HSE06 with spin-orbit coupling predicts that BiKRb$_{2}$ [#194] has an E$_{inv}$ (HSE06, negative for inverted bands) of -0.05 eV, a SOC-included electronic gap at the HSE06 level of 0.00 eV and a HSE06 topologically non-trivial gap of 0.00 eV.

HSE06 with spin-orbit coupling gives antiperovskite SnCa$_{3}$O an E$_{inv}$ (HSE06, negative for inverted bands) of 0.23 eV, a SOC-included electronic gap at the HSE06 level of 0.23 eV and a HSE06 topologically non-trivial gap of 0.00 eV.

HSE06 with spin-orbit coupling predicts that galena (PbS) [Fm-3m] has an E$_{inv}$ (HSE06, negative for inverted bands) of 0.31 eV, a SOC-included electronic gap at the HSE06 level of 0.31 eV and a HSE06 topologically non-trivial gap of 0.00 eV.

HSE06 with spin-orbit coupling gives BiCuThO [#129] an E$_{inv}$ (HSE06, negative for inverted bands) of -0.47 eV and a HSE06 topologically non-trivial gap of 0.00 eV.

HSE06 with spin-orbit coupling gives Ga$_{2}$SrH$_{2}$ [#164] an E$_{inv}$ (HSE06, negative for inverted bands) of 0.65 eV, a SOC-included electronic gap at the HSE06 level of 0.00 eV and a HSE06 topologically non-trivial gap of 0.00 eV.

HSE06 with spin-orbit coupling gives ScTlO$_{2}$ [#59] an E$_{inv}$ (HSE06, negative for inverted bands) of 2.98 eV and a HSE06 topologically non-trivial gap of 0.00 eV.

HSE06 with spin-orbit coupling predicts that BiAgNaK [#14] has an E$_{inv}$ (HSE06, negative for inverted bands) of -0.66 eV and a HSE06 topologically non-trivial gap of 0.00 eV.

HSE06 with spin-orbit coupling predicts that Y$_{2}$CO [#166] has an E$_{inv}$ (HSE06, negative for inverted bands) of 0.61 eV, a SOC-included electronic gap at the HSE06 level of 0.36 eV and a HSE06 topologically non-trivial gap of 0.00 eV.